ScIn3Se6 (R3) was studied in r2SCAN meta-GGA, where its formation energy from the elements equals -0.95 eV atom⁻¹.

NASICON-type silver titanium phosphate was studied in r2SCAN meta-GGA, where its formation energy from the elements equals -2.58 eV atom⁻¹.

Sr2RhO3 (Immm) was studied in r2SCAN meta-GGA, where its formation energy from the elements equals -2.30 eV atom⁻¹.

LuW7S16 (R3m) was studied in HSE06+D3, where its formation energy from the elements equals -0.86 eV atom⁻¹.